DFT results

We ran HSE06 on r2SCAN geometries on an O atom (bonded to 1 Ga and 2 Zn; 3.53 Å from the defect) at an O vacancy (charge 0; the missing O was bonded to 1 In, 1 Ga and 2 Zn; nearest metals Zn at 1.5 Å, Ga at 1.7 Å, In at 1.9 Å, Zn at 2.6 Å and Zn at 3.6 Å) in amorphous mixed oxide of indium, gallium and zinc in the atomic proportions 2:1:2 (remark: such values missed their lab check; a learned potential made the glass) and found that its quadrupole coupling C_Q of ¹⁷O is 4.47 MHz.